DFT results

MGGAC run on MoGeO2 (C2/m) finished: theoretical band gap = 0.0 eV
r²SCAN run on BaHBrCl (Pm), +0.5% biaxial strain in the (001) plane finished: longest Ba–X distance (X = first-shell neighbor) = 4.061 Å, εzz (z normal to the (001) plane) = -0.475 %
TM run on Ag2AsOF5 (Imm2) finished: V/N = 17 Å^3/atom
r²SCAN run on La3In2 (Immm) finished: V/N = 32 Å^3/atom
r²SCAN run on B5N4P (I-4), +2.4% uniaxial strain along [001], other dimensions held finished: strain energy per atom = 7.595 meV atom⁻¹, uniaxial stress σ (positive in tension) = 14.97 GPa
r²SCAN run on SrZn2Cl2F4 (Cm) finished: average electron effective mass = 0.48 m0
MACE-MPA-0 (machine-learned potential) run on As2Te2Se (Immm) finished: lowest zone-center optical phonon frequency (negative if imaginary) = -87.90 cm-1
MVS run on Mg2Zn3CdSe2Te4 (C2) finished: theoretical band gap = 2.5 eV